Computed values

| Formula | Space group | System | Method | Remark | Result |
|---|---|---|---|---|---|
| orthorhombic BaAl2S2Se2 | Cccm | As replacing S, 1 out of 8 | PBEsol | - | net spin moment of the cell 1 μB; largest spin moment on one atom 0.363 μB |
| hexagonal iron tetraboride | P63/mmc | Al replacing B (7-fold site), 1 out of 32 | HSE06 | doubtful | net spin moment of the cell 16.26 μB; largest spin moment on one atom 2.549 μB |
| Ni3V2O8 | Cmce | Ti substituting for V, 1 in 4 | PBEsol+U | - | net spin moment of the cell 11 μB; largest spin moment on one atom 1.768 μB |
| triclinic silicon dioxide | P1 | Nb replacing Si (site 2 of 4), with 12.5% niobium | PBEsol | - | net spin moment of the cell 1 μB |
| monoclinic SnGe2SiSe8 | P2 | Al replacing Ge (site 2 of 2), 1 out of 8 | PBEsol | doubtful: the moment doesn't fit the electron count, so bands are partly filled on this k-mesh | net spin moment of the cell 0.704 μB; largest spin moment on one atom 0.041 μB |
| delafossite copper(I) aluminate | R-3m | Ti replacing Cu, 1 out of 13 | r2SCAN | - | net spin moment of the cell 3 μB; largest spin moment on one atom 1.218 μB |
| triclinic CsCl2 | P-1 | neutral Cl vacancy (1-fold site), periodic cell with 30 atoms | PBEsol | - | net spin moment of the cell 1 μB; largest spin moment on one atom 0.456 μB |
| triclinic SrPbTi2O6 | P-1 | neutral Li interstitial, periodic cell with 40 atoms | PBEsol | doubtful | net spin moment of the cell 0.106 μB; largest spin moment on one atom 0.011 μB |
| BaInCrF6 | P3m1 | neutral In interstitial, 54-atom cell | r2SCAN | - | net spin moment of the cell 19 μB; largest spin moment on one atom 3.078 μB |
| monoclinic ordered In0.375Al0.625N | Cm | neutral In vacancy (site 3 of 3), periodic cell with 48 atoms | r²SCAN+D3(BJ) | - | net spin moment of the cell 3 μB; largest spin moment on one atom 0.602 μB |
| rhombohedral Ba2La2ZnW2O12 | R-3 | Nb replacing W, 1 out of 4 | BEEF-vdW | - | net spin moment of the cell 1.001 μB; largest spin moment on one atom 0.142 μB |
| scheelite-type strontium molybdate | I41/a | Hf replacing Sr, 1 out of 4 | LDA | - | net spin moment of the cell 0.000 μB; largest spin moment on one atom 0.000 μB |